According to r2SCAN, the (001) surface of Sc4SbTe3 in I4/mmm has a surface energy per unit area of 0.4 J/m2. At the r2SCAN level, D019 trititanium aluminide shows a ΔE for the lowest-energy site swap of two unlike atoms of 0.96 eV. According to r2SCAN, NaNi3O4 in P-1 has a formation energy from the elements of -1.3 eV atom⁻¹. According to optB86b-vdW, rhombohedral Ge3Te4 in #166 has a cell volume per atom of 27 Å³/atom. According to RPBE, the (211) facet of tetragonal Hf3Ge2 in #127 has an adsorption energy of atomic hydrogen at the GGA-RPBE level of -1.15 eV. At the r2SCAN level, hexagonal ZrBeB in #194 shows a formation energy from the elements of -0.6 eV atom⁻¹. According to r2SCAN, rhombohedral NaSc4S5 in #166 has a cell volume per atom of 19 Å³/atom. According to r2SCAN+rVV10, orthorhombic DyBiSe3 in #62 (remark: 4f moments left out) has a net magnetic moment μ of 0.0 Bohr magnetons per atom. At the r2SCAN level, tetragonal CaTi3N4 in #139 shows a ρ of 4.78 g cm⁻³, a decomposition energy (negative if stable) of 185 meV/atom, an energy of cohesion of 6.02 eV atom⁻¹ and a density of states at the Fermi level of 0.35 per eV per atom. According to r2SCAN+rVV10, monoclinic ZnTiNb2O8 in #3 has a ρ of 5.41 g cm⁻³, a decomposition energy (negative if stable) of 13 meV/atom and an energy of cohesion of 6.41 eV atom⁻¹. According to HSE06, monoclinic Cu2HgSiSe3S in #8 has a computed minimum direct band gap of 1.11 eV. At the r2SCAN level, interstitial N in half-Heusler MgCuSb in F-43m shows a N binding energy (one added atom) of -1.01 eV, a volume occupied by a single inserted N atom of 11.7 Å³ and a N-induced change in net cell magnetic moment (one atom added) of 0.00 Bohr magnetons.